{"compound": "orthorhombic IrSi (iridium monosilicide)", "space_group": "Pnma, no. 62", "system": "interstitial P atom (Pᵢ), alternative low-energy site, P kicks out a host Si atom and occupies its site, coordinated by 6 Ir and 2 Si, 0.14 Å from the nearest ideal Si position, with host Si displaced off-lattice", "method": "r²SCAN", "remark": "not checked against measurements; the lowest interstitial has a host atom off its site, which may take a high barrier to reach", "energy relative to the most stable r2SCAN site (P with 6 Ir and 2 Si neighbors, host Si displaced off the lattice sites) excluding zero-point energy [eV]": 0.04}
{"compound": "Ni3Si", "space_group": "Pm-3m", "system": "interstitial P, another low site, P next to 8 Ni and 2 Si, host Ni displaced off the lattice sites, 1.01 Å from the nearest ideal Ni site", "method": "PBEsol on rescaled r2SCAN geometries", "remark": "not checked against measurements; the small cell strains the interstitial, raising its energy", "ΔE without ZPE vs. the lowest-energy r2SCAN site (P next to 6 Ni and 2 Si) [eV]": 0.04}
{"compound": "orthorhombic MoN (molybdenum mononitride)", "space_group": "Pnma, no. 62", "system": "interstitial S atom (Sᵢ), alternative low-energy site, S kicks out a host N atom and occupies its site, coordinated by 6 Mo and 6 N, 0.06 Å from the nearest ideal N position, with host N displaced off-lattice", "method": "r2SCAN+rVV10 on rescaled r2SCAN geometries", "remark": "not checked against measurements; the small cell strains the interstitial, raising its energy", "energy relative to the most stable r2SCAN site (S with 6 Mo and 7 N neighbors, host N displaced off the lattice sites) excluding zero-point energy [eV]": 0.05}
{"compound": "hexagonal WC (tungsten carbide)", "space_group": "P6̄m2, no. 187", "system": "interstitial P atom (Pᵢ), competing low-energy geometry, P–C coordination number 3, d(P–nearest ideal C site) = 1.68 Å", "method": "PBEsol on rescaled r2SCAN geometries", "remark": "not checked against measurements; the small cell strains the interstitial, raising its energy", "energy relative to the most stable r2SCAN site (P with 6 W and 9 C neighbors, host C displaced off the lattice sites) excluding zero-point energy [eV]": 0.20}
{"compound": "Mo3Si", "space_group": "Pm-3n", "system": "interstitial P, another low site, P next to 5 Mo and 2 Si, host Mo displaced off the lattice sites, 1.22 Å from the nearest ideal Mo site", "method": "r2SCAN+rVV10 on rescaled r2SCAN geometries", "remark": "not checked against measurements", "energy above the r2SCAN most stable configuration, P neighboured by 1 Si and 3 Mo with host Si shifted from its lattice positions, ZPE not included [eV]": 0.10}